{"formula": "cubic intermetallic Li3Cd", "sg": "Fm-3m", "xc": "WC", "density of states within about 0.2 eV of the Fermi level [states/eV per atom]": 0.453, "mean Fermi velocity [10⁵ m/s]": 7.712}
{"formula": "trigonal In5GaPAs5", "sg": "P3m1", "xc": "MACE-MPA-0 (machine-learned potential)", "elastic constant C44 [GPa]": 19.53, "Poisson's ratio (Hill average)": 0.319, "Vickers hardness (empirical estimate) [GPa]": 3.364, "longitudinal speed of sound in a polycrystal [km/s]": 4.041, "transverse speed of sound in a polycrystal [km/s]": 2.084, "elastic Debye temperature [K]": 227.9}
{"formula": "BiSbTe3", "case": "free-standing 2D crystal", "xc": "HSE06@PBE", "electron affinity [eV]": 4.23}
{"formula": "cubic intermetallic Li2InCd", "sg": "Fm-3m", "case": "2 GPa", "xc": "PBEsol", "volume [Å³/atom]": 17.0}
{"formula": "cubic bismuth titanium aluminum oxide (Bi2TiAlO6)", "sg": "Fm-3m", "case": "9 GPa", "xc": "r2SCAN", "volume [Å³/atom]": 11.0}
{"formula": "SiGe", "sg": "R-3m", "case": "-0.5% biaxial strain in the (11-20) plane", "lab value": "Si0.5Ge0.5 (alloy, amorphous): optical gap = 1.45 eV (film, hydrogenated a-Si,Ge:H, about 50 at.% Ge, glow discharge, Tauc plot)", "xc": "PBE0@PBE", "theoretical band gap [eV]": 1.51}
{"formula": "tungsten hafnium sulfide (WHfS4)", "case": "free-standing 2D crystal, in the WMoS4 lattice", "xc": "WC", "theoretical band gap [eV]": 0.00}
{"formula": "Ca2HfSnO6", "sg": "Amm2", "xc": "MACE-MPA-0 (machine-learned potential)", "volume [Å³/atom]": 13.9}
{"formula": "rhombohedral bismuth ruthenium iron oxide (Bi2RuFeO6)", "sg": "R3", "case": "+1.6% biaxial strain in (0001), no Poisson relaxation", "xc": "PBE", "mean distance to the nearest neighbour [Å]": 2.095, "shortest distance from Fe to its first shell of neighbours [Å]": 1.996, "longest distance from Fe to its first shell of neighbours [Å]": 2.247}
{"formula": "monoclinic Hg7SeSTe5", "sg": "Cm", "xc": "HSEsol", "remark": "doubtful: the step to a band edge, which was taken from another method's bands, may not hold here", "theoretical band gap [eV]": 0.00}
{"formula": "trigonal tantalum chromium nitride (Ta5CrN6)", "sg": "P-31m", "xc": "PBE", "density [g/cm³]": 13.68, "mean distance to the nearest neighbour [Å]": 2.195, "lattice constant a [Å]": 5.023, "lattice constant c [Å]": 5.784, "mean distance from the Cr site to its 6 nearest neighbours [Å]": 2.178}
{"formula": "tetragonal lead cadmium oxide (PbCdO2)", "sg": "P4/nmm", "case": "in the PbGeO2 lattice", "xc": "rev-vdW-DF2", "theoretical smallest direct gap [eV]": 1.302}
{"formula": "tetragonal lead hafnium tin oxide (Pb2HfSnO6)", "sg": "I4mm", "xc": "MACE-MPA-0+D3(BJ) (machine-learned potential)", "volume [Å³/atom]": 14.1}
{"formula": "orthorhombic calcium tin oxide (Ca2SnO4)", "sg": "Pbam", "case": "in the Ca2PbO4 lattice", "xc": "SCAN", "mean electron mass [m_e]": 0.37}
{"formula": "monoclinic tungsten iron nickel boride (W4FeNiB4)", "sg": "C2/m", "case": "+3% (100) biaxial strain", "xc": "r2SCAN", "density of states within about 0.2 eV of the Fermi level [states/eV per atom]": 0.389}
{"formula": "cubic barium titanium tin oxide (Ba2TiSnO6)", "sg": "Fm-3m", "case": "8 GPa", "xc": "PET-OMat-S (machine-learned potential)", "lowest optical phonon at the zone centre (negative if imaginary) [cm⁻¹]": 129.8}